Crystal  Space group  Case  Theory  Work function φ [eV]
Nb₂Cu₃Ga  P6₃/mmc, hexagonal  (112̄0) surface plane  r2SCAN meta-GGA  4.5
ScNi  Pm-3m  (221) surface, no spin  r2SCAN meta-GGA  3.4
Sr₂Bi  I4/mmm, tetragonal  (001) surface plane  r2SCAN meta-GGA  2.1
NbReSi  P6̄2m, hexagonal  (101̄0) surface plane  r2SCAN meta-GGA  4.5
ordered Zr₀.₂₅Ti₀.₇₅  P6₃/mmc, hexagonal  (101̄2) surface plane  r2SCAN meta-GGA  3.6
Sc3Te  Cmcm  (130) surface  DFT (PBEsol)  3.3
Sc6Rh2Al  Immm  (010) surface  r2SCAN meta-GGA  2.9
Sc2GaGe  Amm2  (110) surface  r2SCAN meta-GGA  4.1